{"compound": "NbS", "space_group": "No. 156", "system": "substitutional indium on the niobium site (In_Nb), 1 of 18 replaced", "method": "r2SCAN+SOC", "remark": "doubtful: it includes the strain energy of another functional's geometry", "energy of substitution [eV]": 3.12}
{"compound": "Sn4PdRhCa2", "space_group": "No. 38", "system": "substitutional copper on the rhodium site (Cu_Rh), 1 of 4 replaced", "method": "MACE-MPA-0 (machine-learned potential)", "energy of substitution [eV]": 1.24}